Computed values

Calculations on a FKNbO<sub>2</sub>(102) slab (space group P4/mmm, #123) with r2SCAN yield a specific surface energy of 0.8 J/m2. Calculations on Ag<sub>3</sub>AuBe<sub>2</sub>Se<sub>8</sub>Si<sub>2</sub> (space group P-4, #81) with HSE06 yield a calculated band gap of 2.2 eV. With r2SCAN+rVV10, we obtain for B<sub>12</sub>Ge<sub>2</sub>Mg (space group Imma, #74) a density of 3.47 g/cc, an E<sub>hull</sub> (compound itself excluded from the hull) of 83 meV atom⁻¹ and a cohesive energy E<sub>c</sub> of 5.72 eV/atom. Calculations on Zr8Ir5Ag3Sn6Sb2 (space group I-43m) with HSEsol yield a calculated band gap of 1.1 eV. Calculations on AgP<sub>3</sub>Si<sub>2</sub> (space group Cc, #9) (temperature: 600, bands: hse06, carriers: electrons, doping: 19) with phonons at Γ and the response to a field (r2SCAN+rVV10) yield a static dielectric constant used in AMSET of 14.4 and an effective polar phonon energy of 47 meV. Calculations on CoAlO2 (space group R-3m) (double counting: following, bands: r2scan, kelvin: 600) with r2SCAN+DMFT at 600 K yield a change in resistivity ρ on lowering the assumed scattering rate from Γ to Γ/10 of 14 %, a DMFT power factor in the paramagnetic state at 600 K of 0.0 μW/(cm K²) and a paramagnetic DMFT electronic thermal conductivity at 600 K of 4.9 W m⁻¹ K⁻¹. Calculations on InPb<sub>5</sub>Te<sub>4</sub> (space group I4/mmm, #139) with r2SCAN+rVV10 yield a formation energy per atom of -0.3 eV/atom. Calculations on TaON (space group I41md) with r2SCAN yield a formation energy per atom of -2.1 eV/atom. Calculations on Be<sub>2</sub>CGaTa<sub>3</sub> (space group Fd-3m, #227) with r2SCAN yield an elastic shear modulus of 148 GPa and an E-modulus of 358 GPa. Calculations on GaGe<sub>3</sub>Ru<sub>4</sub> (space group P4/mmm, #123) with r2SCAN+rVV10 yield a bulk elastic modulus of 239 GPa. With r2SCAN+U with independent particles and r2SCAN+U's gap, at long wavelengths, we obtain for O<sub>4</sub>TiV<sub>2</sub> (space group Pnma, #62) a long-wavelength birefringence in the independent-particle approximation of 0.234 and a long-wavelength refractive index (IPA) of 2.48. With r2SCAN, we obtain for WFe7Al12Si10 (space group R3) a mean atomic volume of 14 Å³/atom.